{"formula": "surface reaction CCHCHCHO(ads) + O(ads) → CCHCHCO(ads) + OH(ads) on Ru(10-11)", "xc": "harmonic transition-state theory on optB88-vdW//rev-vdW-DF2", "remark": "the same calculation in rev-vdW-DF2 missed its lab check on barriers", "log10 of the forward rate constant in s⁻¹ (200 °C, per site at unit coverages)": -1.7, "log10 of the forward rate constant in s⁻¹ (300 °C, per site at unit coverages)": 1.0, "log10 of the forward rate constant in s⁻¹ (400 °C, per site at unit coverages)": 2.8, "log10 of the backward rate constant in s⁻¹ (300 °C, per site at unit coverages)": 2.4}
{"formula": "reaction Mo(PhEt)* + O* → Mo(cyclo[C(CHCH3)CHCHCHCHCH])* + OH* on Mo(321)", "case": "PhEt: ethylbenzene", "xc": "harmonic transition-state theory on r2SCAN+rVV10//rev-vdW-DF2", "remark": "the same calculation in rev-vdW-DF2 missed its lab check on barriers", "log10 of the forward rate constant in s⁻¹ (200 °C, per site at unit coverages)": -4.5, "log10 of the forward rate constant in s⁻¹ (300 °C, per site at unit coverages)": -1.4, "log10 of the forward rate constant in s⁻¹ (400 °C, per site at unit coverages)": 0.8, "log10 of the backward rate constant in s⁻¹ (300 °C, per site at unit coverages)": 0.8}